DFT results

Formula	Space group	Theory	Remark	Result
rhombohedral CoFeLa2O6	No. 148	hybrid DFT (HSE06)	-	hole mass (harmonic mean over directions) 0.846 m_e; largest spin moment on one atom 4.095 μB
tetragonal W2MgCaO8	No. 82	DFT (PBEsol)	doubtful	hole mass (harmonic mean over directions) 1.922 m_e
orthorhombic ordered Rb0.6Li0.4I	No. 71	DFT (PBEsol)	-	hole mass (harmonic mean over directions) 0.823 m_e; shear modulus (Hill average) 7.43 GPa; Young's modulus (Hill average) 19.03 GPa; Poisson's ratio (Hill average) 0.280; longitudinal speed of sound in a polycrystal 2.443 km/s
LuRhF6	R-3	DFT (PBEsol)	doubtful	hole mass (harmonic mean over directions) 4.433 m_e; Poisson's ratio (Hill average) -0.025
trigonal K2SeO3	No. 164	DFT (LDA)	-	hole mass (harmonic mean over directions) 3.468 m_e
rhombohedral Li6SrF8	No. 148	DFT (PBEsol)	doubtful	hole mass (harmonic mean over directions) 4.051 m_e
CsVBr6	C2/m	hybrid DFT (HSE06)	doubtful	hole mass (harmonic mean over directions) 2.547 m_e
orthorhombic AlAgSTe	No. 24	TASK	-	hole mass (harmonic mean over directions) 0.578 m_e
monoclinic PtTeO3	No. 11	mBJ	-	hole mass (harmonic mean over directions) 1.802 m_e
tetragonal BiInPt2Ti2	No. 122	DFT (r2SCAN)	-	hole mass (harmonic mean over directions) 0.707 m_e; highest zone-centre vibration of the computed cell 250.4 cm⁻¹
orthorhombic TiCu2Fr2Te4	No. 21	r2SCAN+D3(BJ)	-	hole mass (harmonic mean over directions) 0.972 m_e
rhombohedral HfGa2MgO6	No. 146	AK13	doubtful	hole mass (harmonic mean over directions) 2.616 m_e
trigonal B6NP5	No. 156	DFT (PBEsol)	-	hole mass (harmonic mean over directions) 0.347 m_e; shear modulus (Hill average) 139.2 GPa; Young's modulus (Hill average) 332.6 GPa; elastic constant C11 350.2 GPa; elastic constant C12 126.5 GPa
orthorhombic Zn4BeSe3Te2	No. 44	DFT (PBEsol)	-	hole mass (harmonic mean over directions) 0.231 m_e; shear modulus (Hill average) 29.27 GPa; Young's modulus (Hill average) 75.62 GPa; Poisson's ratio (Hill average) 0.292; longitudinal speed of sound in a polycrystal 4.283 km/s
cubic AuZrMgLi	No. 216	SCAN+rVV10	-	hole mass (harmonic mean over directions) 0.314 m_e
trigonal Ti2HfSiC4	No. 156	DFT (PBEsol)	-	hole mass (harmonic mean over directions) 1.090 m_e; shear modulus (Hill average) 55.64 GPa; Young's modulus (Hill average) 150.7 GPa; elastic constant C11 273.2 GPa; elastic constant C12 134.9 GPa